Computed values

Within r2SCAN, tetragonal calcium iridium silicide CaIrSi3(1 0 3) (No. 107) is found to have a surface energy of 1.34 J/m2. Within r2SCAN, the (11-20) surface of Chevrel-phase YMo6S8 (R-3) is found to have a work function of 5.23 eV. Within VASP (PBEsol with hybrid band edges), GaAs:Be ([Be] = 10^18.5 cm⁻³, growth temperature 900 °C, anion share 0.5) is found to have a log10 of the holes per cm³ of 18.50, an acceptor level of 0.0202 eV and a log10 of the solubility per cm³ of 20.20. monoclinic thallium indium chloride TlInCl6 (No. 12) was studied in r2SCAN+rVV10, where its energy of formation equals -1.17 eV/atom. tetragonal praseodymium rhodium phosphide PrRh2P2 (No. 129) was studied in r2SCAN, where its energy of formation equals -1.21 eV/atom. Within VASP (PBE), Au on Pd(100), at 290 K and 0.001 ML/s is found to have a descent barrier of 0.497 eV, a log10 of the islands per cm² of 12.50, a seed left bare at 1 ML of 1.61 % and an atoms swapped into the seed of 0.0 %. orthorhombic magnesium iridium boride MgIr2B2(1 1 1) (No. 70) was studied in the study of adsorption in BEEF-vdW (on RPBE's structures), where its spread of the adsorption energy of O over BEEF-vdW's ensemble equals 0.25 eV. Within r2SCAN, a (0 1 0) slab of monoclinic Ta3Ru2CuSn3 intermetallic (No. 9) is found to have a surface energy of 2.03 J/m2.